Simulation summary

Q: What does DFT (PBEsol) give for Pd2HfO6 (P-31m)?
A: The arithmetic mean of the Voigt and Reuss shear moduli is 92.32 GPa, the Hill-averaged Young's modulus is 242.8 GPa, the second-order elastic constant C11 is 358.6 GPa, the second-order elastic constant C12 is 178.2 GPa and the second-order elastic constant C13 is 179.3 GPa.

Task: estimate the DFT (r2SCAN) result for ZrGeO4 (I4_1/amd).
Answer: arithmetic mean of the Voigt and Reuss shear moduli 89.30 GPa, Hill-averaged Young's modulus 235.0 GPa, second-order elastic constant C11 371.1 GPa, second-order elastic constant C12 81.90 GPa and second-order elastic constant C13 147.2 GPa